Simulation summary

1. hafnium titanate (HfTiO4) in Pmmm, no. 47, applied [100]–[010] shear of +4.5%: PBE theoretical min. direct gap 1.847 eV